First-principles data

## NbMo2 [I4/mmm, #139]
revTPSS results
density of states within about 0.2 eV of the Fermi level: 0.469 states/eV per atom
mean Fermi velocity: 7.790 10⁵ m/s